Calculated properties

MACE-MPA-0 (machine-learned potential) predicts that monoclinic CuZr (space group Cm) (uniaxial strain ε = +1.6% along [100]) has a volume of 17.9 Å³/atom. LDA predicts that Na3AsSe3 (space group P213) (+1.2% biaxial strain in the (001) plane) has an electron effective mass of 2.80 m_e.